Computed values

1. H_i in a-In-Zn-O (In:Zn = 1:1), realization no. 3 of the 162-atom cell: HSE06 + transition-state theory with r²SCAN prefactors (remark: a learned potential made the glass; the activation energy is too high, to judge by measurements) log10 of the defect diffusivity in cm²/s, charge +1, 100 °C -15.3, log10 of the defect diffusivity in cm²/s, charge +1, 200 °C -12.4, log10 of the defect diffusivity in cm²/s, charge +1, 300 °C -10.4, log10 of the defect diffusivity in cm²/s, charge +1, 400 °C -9.1
2. V_O in amorphous In-Ga-Zn-O (In:Ga:Zn = 3:1:1 at. ratio), realization no. 7 of the 168-atom cell: HISS + transition-state theory with r²SCAN prefactors (remark: a learned potential made the glass; not checked against measurements; corrected for the glass's own relaxation) base-10 logarithm of the defect diffusivity in cm²/s at 300 °C, Fermi energy at the conduction band edge, with trapping at charge 0 -10.9